the reaction HMe-amd* → Me-amd* + H* on Al/Co-terminated CoAl(110), HMe-amd: N,N'-dimethylacetamidine, Me-amd: N,N'-dimethylacetamidinate by rev-vdW-DF2 (remark: not checked against measurements) → reaction energy E_rxn, non-interacting separate adsorbates -0.61 eV
the reaction BHCl2* → BCl2* + H* on Rh(211) by RPBE//rev-vdW-DF2 (remark: not checked against measurements) → reaction energy E_rxn, non-interacting separate adsorbates 0.04 eV
the reaction CH3C(CH3)CH3* → CH3C(CH2)CH3* + H* on N-terminated ε-TaN(10-11) by r2SCAN+rVV10//rev-vdW-DF2 (remark: not checked against measurements) → reaction energy E_rxn, non-interacting separate adsorbates -1.29 eV
dissociation of adsorbed CHOH into adsorbed HCO and H on the Al/Rh-terminated RhAl(110) surface by rev-vdW-DF2 (remark: not checked against measurements) → reaction energy E_rxn, non-interacting separate adsorbates -0.74 eV
clean W(110), reaction Hf(OiPr)4 → C12H27HfO4* + H* (by C-H scission; Hf(OiPr)4 = tetraisopropoxohafnium), A = 1.48 nm² per cell by RPBE//r2SCAN+rVV10 (remark: not checked against measurements) → reaction energy to the adsorbed products, relative to the separated reactants -0.24 eV
H-transfer step from adsorbed CH3C(CH)OH to the Ni(111) surface, CH3C(CH)OH* → CH2C(CH)OH* + H* by RPBE//rev-vdW-DF2 (remark: not checked against measurements) → reaction energy E_rxn, non-interacting separate adsorbates 0.23 eV
bond scission in adsorbed CCCC to give 2 C2* on the Ni/Si-terminated surface of NiSi(111) by RPBE//rev-vdW-DF2 (remark: not checked against measurements) → reaction energy E_rxn, non-interacting separate adsorbates -0.17 eV
Al(CH3)2* + MoO2Cl2* → Al(CH3)2Cl* + MoO2Cl* on Mo(321) by r2SCAN+rVV10//rev-vdW-DF2 (remark: this method puts whole depositions too far uphill) → reaction energy E_rxn, non-interacting separate adsorbates 0.03 eV
H-transfer step from adsorbed CH2CNHC to the Co(0001) surface, CH2CNHC* → CH2CNC* + H* by rev-vdW-DF2 (remark: not checked against measurements) → reaction energy E_rxn, non-interacting separate adsorbates 0.05 eV
reaction cyclo[CH(SiCl)CHCHCHCH]* → cyclo[CH(Si)CHCHCHCH]* + Cl* on Si-terminated hexagonal MoSi2(10-11) by optB88-vdW//rev-vdW-DF2 (remark: not checked against measurements) → reaction energy E_rxn, non-interacting separate adsorbates -0.40 eV
elementary step CC(O)O* + * → CO2* + C* on Cu(111) by r2SCAN+rVV10//rev-vdW-DF2 (remark: not checked against measurements) → reaction energy E_rxn, non-interacting separate adsorbates 0.47 eV
a-C:H with a hydrogen content of 36 at.% (simulation cell C96H54), reaction C=C + H2O → C(OH)-CH of one molecule with one C=C bond, at one 1.37 Å bond picked for a low product, with the attacked C bonded to 1 H and 2 C, and the double bond's other C to 3 C at angles of 108° and 127° to the bond by rev-vdW-DF2 on r2SCAN+rVV10 geometries (remark: the same calculation in r2SCAN+rVV10 missed its lab check on reaction energies; the glass is a bond-switching model) → energy change on reaction, starting from the free gas and the gas-free glass (negative when favoured) -0.76 eV
loss of one CH3CH(CH2)CH3 ligand from Al(CH3CH(CH2)CH3)3Cl* to form Al(CH3CH(CH2)CH3)2Cl* + CH3CH(CH2)CH3* on the aluminum/scandium-terminated Al3Sc(111) facet by r2SCAN+rVV10//rev-vdW-DF2 (remark: this method puts whole depositions too far uphill) → reaction energy E_rxn, non-interacting separate adsorbates -0.85 eV
bare Ru(0001), reaction [C2H2N3]H* + HfCp(NMe2)3 → [C2H2N3]Hf(C5H5)(NMe2)2* + HNMe2 (HfCp(NMe2)3 = (cyclopentadienyl)tris(dimethylamido)hafnium) at a full inhibitor layer of 1,2,4-triazole (bound by triazole → C2H3N3*; 3.8 per nm²), less one molecule per cell,, 1.57 nm² cell by optB88-vdW//r2SCAN+rVV10 (remark: not checked against measurements; the separated products may be too high) → overall energy change of reaction from isolated reactants to isolated products -0.35 eV
reaction Ni(acac)2* → Ni(acac)* + acac* on Al/Ni-terminated NiAl(110), acac: acetylacetonate by r2SCAN+rVV10//rev-vdW-DF2 (remark: this method puts whole depositions too far uphill) → reaction energy E_rxn, non-interacting separate adsorbates -0.26 eV
the reaction SiF2* → SiF* + F* on Ir(111) by optB88-vdW//rev-vdW-DF2 (remark: not checked against measurements) → reaction energy E_rxn, non-interacting separate adsorbates 1.25 eV
a-SiO2 slab with 4.1 surface OH per nm², reaction C2H5O* + H2 → EtOH + H* at a full inhibitor layer of ethanol (bound by EtOH + OH* → C2H5O* + H2O; 3.4 per nm²), A = 1.45 nm² per cell by ωB97M-V//r2SCAN+rVV10 (remark: r2SCAN+rVV10 missed its lab check on layers' densities and losses; one patch of a glass that a learned potential made; the slab has a lower form) → reaction energy to the adsorbed products, relative to the separated reactants 0.80 eV, overall energy change of reaction from isolated reactants to isolated products 1.31 eV, product desorption energy 0.51 eV
a-TiO2 slab with 4.1 surface OH per nm², reaction O-H* + MoO2Cl2 → O-MoO2Cl* + HCl at a full inhibitor layer of butylphosphonic acid (bound by BuPO3H2 + OH* → PC4H10O3* + H2O; 3.4 per nm²), less one molecule per cell,, A = 1.46 nm² per cell by HSE06-D3(BJ)//r2SCAN+rVV10 (remark: not checked against measurements; one patch of a glass that a learned potential made; the reference layer relaxed to a lower form; the separated products may be too high) → overall energy change of reaction from isolated reactants to isolated products 0.91 eV
w-CoO(0001) with a bridging OH density of 5.7 × 10¹⁴ cm⁻² (Co native oxide model), reaction O-H* + Ru(EtCp)2 → O-Ru(EtCp)* + EtCpH (Ru(EtCp)2 = bis(ethylcyclopentadienyl)ruthenium) at a full inhibitor layer of acetic acid (bound by AcOH + OH* → C2H3O2* + H2O; 5.7 per nm²), less one molecule per cell,, A = 1.40 nm² per cell by HSE06-D3(BJ)//r2SCAN+rVV10 (remark: not checked against measurements) → reaction energy to the adsorbed products, relative to the separated reactants 1.51 eV, overall energy change of reaction from isolated reactants to isolated products 2.24 eV
reaction ring-C6* → chain-C6* on Co/Si-terminated CoSi(100), chain-C6: a chain of bare carbon atoms, ring-C6: a ring of bare carbon atoms by r2SCAN+rVV10//rev-vdW-DF2 (remark: not checked against measurements; the surface itself rearranges; the slab's lower magnetic state isn't used) → reaction energy E_rxn, non-interacting separate adsorbates -0.99 eV
model ruthenium native oxide, disordered RuO2 on Ru(0001), OH density 3.8 per nm², reaction Ru(EtCp)2 → C14H17Ru* + H* (by C-H scission, on the surface's metal atoms; Ru(EtCp)2 = bis(ethylcyclopentadienyl)ruthenium) at a full inhibitor layer of (dimethylamino)trimethylsilane (bound by SiMe3(NMe2) + H* → SiC3H9* + C2H7N; 2.5 per nm²), less one molecule per cell,, A = 1.57 nm² per cell by r2SCAN+rVV10 (remark: not checked against measurements; one patch of a glass that a learned potential made; other bonds change too) → reaction energy to the adsorbed products, relative to the separated reactants -0.50 eV
pristine (100) surface of TiN, reaction [CH3O]* + Ru(EtCp)2 → EtCp* + [CH3O]Ru(EtCp)* (Ru(EtCp)2 = bis(ethylcyclopentadienyl)ruthenium) at a full inhibitor layer of trimethoxy(phenyl)silane (bound by SiPh(OMe)3 → SiC8H11O2* + CH3O*; 1.1 per nm²), less one molecule per cell,, A = 1.78 nm² per cell by optB88-vdW//r2SCAN+rVV10 (remark: not checked against measurements; the separated products may be too high) → overall energy change of reaction from isolated reactants to isolated products 2.21 eV
a-HfO2 slab with 6.7 surface OH per nm², reaction O-[C3H9Si]* + Hf(MeCp)2Me(OMe) → O-Hf(MeCp)2(OMe)* + [C3H9Si]Me (Hf(MeCp)2Me(OMe) = methoxo(methyl)bis(methylcyclopentadienyl)hafnium) at a full inhibitor layer of (dimethylamino)trimethylsilane (bound by SiMe3(NMe2) + H* → SiC3H9* + C2H7N; 2.5 per nm²), less one molecule per cell,, A = 1.19 nm² per cell by r2SCAN+rVV10 (remark: not checked against measurements; one patch of a glass that a learned potential made) → reaction energy to the adsorbed products, relative to the separated reactants -1.54 eV, overall energy change of reaction from isolated reactants to isolated products -0.95 eV
hydrogenated amorphous silicon nitride (a-SiN:H, 20 at.% H, Si44N62H26 supercell), reaction Si-H + CH3OH → Si-OCH3 + H2 of one molecule with one Si-H bond, for one reaction site picked to give a low-energy transition state, where H bonded to 1 Si is displaced from Si bonded to 1 H and 3 N, breaking a 1.47 Å bond by PBE0-D3(BJ) on r2SCAN+rVV10 geometries (remark: the same calculation in r2SCAN+rVV10 missed its lab check on reaction energies; the glass is a bond-switching model) → final-state energy relative to the free reactant molecule and pristine glass (by-product in the gas phase, negative if exoergic) -0.84 eV